## the gas-phase abstraction Ru(acac)2(CO)2 + H → Ru(CH3C(O)CHC(CH2)O)(acac)(CO)2 + H2, acac: acetylacetonate
ωB97X-D3(BJ) results
Hirshfeld charge on the Ru in the first product: 0.45 e
H-H distance (new bond in the second product): 0.76 Å
H-H Mayer bond order (new bond in the second product): 1.00

## gas-phase abstraction Ru(PhEt)(chd) + OH → Ru(cyclo[CH2CHCHCHCHCH])(PhEt) + H2O, PhEt: ethylbenzene, chd: 1,3-cyclohexadiene
ωB97X-D3(BJ) results
Hirshfeld charge on the Ru in the first product: 0.29 e
O-H distance (new bond in the second product): 0.96 Å
O-H Mayer bond order (new bond in the second product): 1.00
Hirshfeld charge on the O in the second product: -0.33 e

## the gas-phase abstraction RuCl4 + H → RuCl3 + HCl
ωB97X-D3(BJ) results
Hirshfeld charge on the Ru in the first product: 0.49 e
H-Cl distance (new bond in the second product): 1.28 Å
H-Cl Mayer bond order (new bond in the second product): 0.99